DFT results

| compound | symmetry | functional | mean interband ε2 from 800 to 2500 nm |
|---|---|---|---|
| AgNPdSr₂ | P4/mmm | r²SCAN | 13 |
| B₂BaLaPt₈ | P6/mmm | r²SCAN | 34 |
| MgSe₈Y₆ | Fm-3m | r2SCAN+rVV10 | 1.4 |
| C₃Nb₂Ta₂ | C2/m | r²SCAN | 30 |
| RhRu₅Ta₆ | C2/m | r²SCAN | 38 |
| Cu₂Pd₅Sc | Pbam | r²SCAN | 44 |
| NiRh₃Ti₈ | P4/mmm | r²SCAN | 45 |
| Sc5Ru4Zn | P4/mmm | r²SCAN | 13 |
| B₆MoTa₂ | P6/mmm | r²SCAN | 74 |
| As₂BiTeY₄ | P2/m | r2SCAN+rVV10 | 2.9 |
| Hf2IrAu3 | P4mm | r²SCAN | 15 |
| Bi₂RhSc₆ | P-62m | r²SCAN | 30 |